Computed values

r2SCAN predicts that LaCu2Si2 in I4/mmm has a real relative permittivity (n² − k²) at 633 nm of 2.1 and an imaginary dielectric function ε2(633 nm) of 17.
r2SCAN gives YMgZn4 in F-43m a L* value of 89, a CIELAB a* (+ red, − green) of 1, a yellowness (b*) of -1 and a colour coordinate C* (CIELAB) of 2.